Simulation summary

PBEsol run on ZnCd2O3 (P-3m1) finished: theoretical bandgap = 0.00 eV
TASK run on C2Cl4N3P (Cmcm), at 0.5 GPa finished: theoretical bandgap = 4.53 eV
LDA run on Fe2YO6 (P-31m) (remark: doubtful: the gap is so narrow that the bands may be crossed or inverted) finished: theoretical bandgap = 0.03 eV
HSEsol run on ZrPt3TeSe7 (P3m1), at 1 GPa finished: theoretical bandgap = 0.00 eV
rVV10 run on tetragonal CHN, at 1.5 GPa finished: theoretical bandgap = 5.99 eV
HSE06 run on FeCdRbCsH6 (P3m1), on the lattice of CsRbMgFeH6 finished: theoretical bandgap = 3.55 eV
MGGAC run on CuCo7Ta3Nb (P3m1) finished: theoretical bandgap = 0.00 eV
LDA run on Pt4SeS5Te2 (P1) finished: theoretical bandgap = 0.00 eV